With r2SCAN, we obtain for orthorhombic Hf₂TeSO₁₀ [No. 26] (remark: doubtful: it includes the strain energy of another functional's geometry) an alloy formation enthalpy from the Pnma parent compounds HfSO₅ and HfTeO₅ of 40.60 meV per atom.